Formula & System & Theory & Remark & Result \\
\hline
otherwise H-terminated GaN(0001)-(2×2) with N adatoms & reaction CH3* + H* → CH4(g) (recombinative desorption) at an adatom and the nearest rest atom (N-CH3 and Ga-H), in-plane supercell area 1.05 nm² & transition-state theory on HSE06-D3(BJ)//r²SCAN+rVV10 & r2SCAN+rVV10 missed its lab check on barriers; a spin crossing wasn't calculated; its electronic state is in doubt & log10 of the rate constant of crossing the barrier in s⁻¹ (700 °C) -4.4; log10 of the rate constant of crossing the barrier in s⁻¹ (900 °C) -0.9; log10 of the rate constant of crossing the barrier in s⁻¹ (1100 °C) 1.6 \\
RhCl(CO)$_{2}$ on Rh(111) with 9.9 preadsorbed O atoms per nm² & slab cell with a surface area of 1.01 nm² & r²SCAN+rVV10//rev-vdW-DF2 & the same calculation in rev-vdW-DF2 missed its lab check on clean surfaces; the layer rearranges into a higher form than its reference, and a lower one may exist; the search may have missed a lower arrangement of the layer; the slab's lower magnetic state isn't used & adsorption energy (negative if bound) -2.37 eV; change in adsorption energy from the clean surface (positive if weaker) 1.77 eV \\
CO adsorbed on the Co(0001) surface & - & detailed balance with unit sticking on RPBE//rev-vdW-DF2 & the same calculation in rev-vdW-DF2 missed its lab check on binding energies & log10 of the desorption rate constant in s⁻¹ (200 °C) 3.2; log10 of the desorption rate constant in s⁻¹ (300 °C) 5.3; log10 of the desorption rate constant in s⁻¹ (400 °C) 6.8 \\
a single Pd adatom on one layer of pseudomorphic Pd on Ru(0001) & - & r²SCAN+rVV10 & this method missed its lab check on metal adatoms; the added element's arrangement is assumed & adsorption energy from the free atom (negative if bound) -3.124 eV \\